First-principles data

adsorbed SiH(CH3)3 on Pt(111) / rev-vdW-DF2 / C-Si bond length within the adsorbate: 1.88 Å / Si-H bond length within the adsorbate: 1.50 Å